Calculated properties

- scission of SiClI2* into SiClI* and I* on the (011) face of PtSi terminated by Si (axes b < a < c): harmonic transition-state theory on RPBE//rev-vdW-DF2 (remark: further bonds break past the saddle) log10 of the backward rate constant in site⁻¹ s⁻¹ at 300 °C and unit coverages 9.2